DFT results

Compound	Space group	System	Method	Remark	Result
amorphous In-Ga oxide (In:Ga = 1:2)	-	O atom (bonded to 1 In and 2 Ga; 2.85 Å from the defect) at interstitial H (charge -1; as H on metal; nearest metals In at 1.8 Å, Ga at 2.1 Å, Ga at 3.1 Å, Ga at 3.4 Å and Ga at 3.7 Å)	r2SCAN meta-GGA	not checked against measurements; a learned potential made the glass; usually not the lowest form at this charge; without the cell's charged background, about 0.2 eV higher per unit of positive charge; with the core hole its sign may differ	ΔE_B(O 1s, initial state) with respect to the pristine-film O average 0.34 eV; initial-state O 1s core-level shift (CLS) from the same atom's binding energy in the pristine structure -0.09 eV
gaseous HfCp(OMe)2	-	name: (cyclopentadienyl)dimethoxohafnium	ωB97M-V//ωB97X-D3(BJ)	-	Hf 5d AO contribution to the ionized MO (vertical ionization) 62 %; Hf 6s AO contribution to the ionized MO (vertical ionization) 28 %; C 2p AO contribution to the ionized MO (vertical ionization) 5 %; share of the vertical-ionization hole orbital not accounted for by the isolated atoms' occupied shells 4 %; rms radius of the hole orbital for vertical ionization 1.8 Å
the asymmetric 41.0° grain boundary (1 -11 7)/(3 -3 1) (Σ57) in fcc Cu	-	-	LAK + Landauer transport	the same calculation in r2SCAN missed its lab check; a lower structure may exist	area-normalized resistance 0.199 fΩ m²; average probability that an electron coming from the (1 1̄1 7) grain is reflected 19.2 %; average probability that an electron coming from the (3 3̄ 1) grain is reflected 18.1 %; Landauer conductance per unit area 0.9389 ×10¹⁵ S/m²
bare Pt(111) surface	-	one impact of a neutral 6.8 eV Xe atom, incident at 30° from the normal, on a line that passes 0.85 Å from Pt at the top and 1.93 Å from Pt at the top, slab at 0 K, depths below the host's highest atom, negative above it	r2SCAN molecular dynamics	one trajectory, not a mean	projectile nearest-neighbour distance after 160.5 fs 2.83 Å; projectile nearest-neighbour distance after 196.5 fs 3.25 Å; projectile nearest-neighbour distance after 232.5 fs 3.74 Å; projectile nearest-neighbour distance after 268.5 fs 4.17 Å; projectile nearest-neighbour distance after 304.5 fs 4.63 Å
gas-phase dissociative electron attachment e⁻ + GeMeCl2 → GeMeCl + Cl⁻	-	-	CCSD(T)//ωB97X-D3(BJ)	not checked against measurements	0 K thermochemical threshold energy -0.97 eV
amorphous In-Ga mixed oxide with a molar In-to-Ga ratio of 3:1	-	O atom (bonded to 3 In; 2.76 Å from the defect) at an O vacancy holding one H (charge +1; as H on metal; the missing O was bonded to 3 In; nearest metals In at 2.0 Å, In at 2.1 Å, In at 2.2 Å, In at 3.7 Å and In at 3.7 Å)	r2SCAN meta-GGA	not checked against measurements; a learned potential made the glass; without the cell's charged background, about 0.2 eV higher per unit of positive charge; with the core hole its sign may differ	ΔE_B(O 1s, initial state) with respect to the pristine-film O average 0.09 eV; initial-state O 1s core-level shift (CLS) from the same atom's binding energy in the pristine structure 0.26 eV
diamond cubic Si	Fd-3m	Cd on Si's site, charge 0, spin 1, about C3v symmetry, nucleus: Si with 3 Si at 2.33 Å and 1 Cd at 2.47 Å, 4.18 Å from the atom with the most spin	PBEsol on HSE06 geometries	the ground state is unsure	spin-up minus spin-down electron count in the atom's Voronoi cell 0.017 electrons
1,2,4-triazole adsorbed on bare α-MoO3(010)	-	coverage 0.77 per nm², intact	RPBE-D3//r2SCAN+rVV10	-	adsorption energy (negative if bound) -0.30 eV